Calculated properties

orthorhombic Mg<sub>2</sub>ZnO<sub>3</sub> (Immm, no. 71), neutral vacant Zn site, in-plane biaxial strain of +1.5%, (001) orientation (pseudocubic {110}), 30-atom simulation cell, elemental phases as reference by PBE+D3(BJ) (remark: doubtful: it includes the strain energy of another functional's geometry) → E<sub>form</sub> 5.71 eV
gallium antimonide (GaSb), (10-10) slab, approximately 8 Å thick, with P on the outermost Sb sites by PBE0@PBE → calculated band-gap energy 1.90 eV